Within r²SCAN-D4/SMD//B3LYP-D4, aqueous-phase scission of the silicon–oxygen bond in SiF3-OSi(OH)3 (a molecular model for SiO2) by the F⁻ ion (etchant at 1 mol/L, no additional explicit waters, associative path) (remark: this method missed its lab check; no saddle was found, so a constrained structure stands in for it; in ωB97M-V/SMD it lies below a neighboring minimum, so is no barrier from that side; with so few waters the separated reactants lie too high, so the etchant seems too reactive) is found to have a Gibbs energy of the second transition state relative to the separated reactants (Si-O breaks, 25 °C) of 17.6 kJ/mol. aqueous germanium–germanium bond oxidation in the Ge(OH)F2–GeH3 cluster model of Ge with HO2⁻ as the oxidant (1 M etchant, +3 explicit H2O, multi-step oxidation) was studied in ωB97M-V/SMD//B3LYP-D4 (remark: this method missed its lab check; probably too high, as this functional overestimates saddles with a long O-O bond), where its Gibbs energy of the second transition state relative to the separated reactants (Ge-O forms and O-O breaks, 25 °C) equals 46.9 kJ/mol. Within DLPNO-CCSD(T)/CBS//B3LYP-D4 plus ωB97M-V/SMD solvation, the aqueous cleavage of the Si-C bond of SiF3-C≡CH (a cluster model of a low-k film, as made or after a plasma) by water (microsolvated by 3 additional waters, in pure water, associative channel) (remark: this method missed its lab check; in ωB97M-V/SMD it lies below a neighboring minimum, so is no barrier from that side) is found to have a Gibbs energy of the second transition state relative to the separated reactants (H transfer, 25 °C) of 14.6 kJ/mol. Within LC-ωPBE-D3(BJ)/SMD//B3LYP-D4, the aqueous cleavage of the Si-N bond of Si(NH2)(OH)2-NH2 (a cluster model of silicon nitride) by F⁻ with NH4⁺ (3 further explicit waters, etchant at 1 mol/L, its parts already together, associative path) (remark: this method missed its lab check; in ωB97M-V/SMD it lies below a neighboring minimum, so is no barrier from that side) is found to have a Gibbs energy of the second transition state relative to the separated reactants (H transfer, 25 °C) of 30.2 kJ/mol. Within r²SCAN-D4/SMD//B3LYP-D4, the aqueous cleavage of the Si-N bond of SiF3-NHSiH3 (a cluster model of silicon nitride) by HF (no further explicit waters, etchant at 1 mol/L, associative path) (remark: this method missed its lab check; no saddle was found, so a constrained structure stands in for it) is found to have a Gibbs energy of the second transition state relative to the separated reactants (Si-N breaks, 25 °C) of -21.7 kJ/mol. aqueous-phase scission of the niobium–oxygen bond in NbO(OH)2-ONbO(OH)2 (a molecular model for Nb2O5) by the F⁻ ion (3 additional explicit H₂O, etchant at 1 mol L⁻¹, path starting with binding of the new group at the metal center) was studied in LC-ωPBE-D3(BJ)/SMD//B3LYP-D4 (remark: this method missed its lab check; no saddle was found, so a constrained structure stands in for it; includes the metal's uptake of water; the metal may hold too few waters; forms with a further bridge, which can be much lower, were left out), where its Gibbs energy of the second transition state relative to the separated reactants (Nb-O breaks, 25 °C) equals -10.9 kJ/mol. Within PBE0-D3(BJ)/SMD//B3LYP-D4, the aqueous Si(OH)3-OSi(OH)2F + HF + H3O⁺ reaction (Si–O cleavage, SiO2 cluster model) (explicit solvation by 3 extra waters, 1 molar etchant in preassociated form, associative channel) (remark: this method missed its lab check; in ωB97M-V/SMD it lies below a neighboring minimum, so is no barrier from that side) is found to have a Gibbs energy of the second transition state relative to the separated reactants (H transfer, 25 °C) of 46.3 kJ/mol and a Gibbs energy of the third transition state relative to the separated reactants (Si-O breaks and H transfer, 25 °C) of 47.2 kJ/mol. Within r²SCAN-D4/SMD//B3LYP-D4, Si nitride Si-N bond cleavage by HF2⁻ (SiF3-NHSiF3 cluster, aqueous phase) (3 additional explicit water molecules, 1 M etchant, associative mechanism) (remark: this method missed its lab check; in ωB97M-V/SMD it lies below a neighboring minimum, so is no barrier from that side) is found to have a Gibbs energy of the second transition state relative to the separated reactants (2 H transfers, 25 °C) of -33.2 kJ/mol.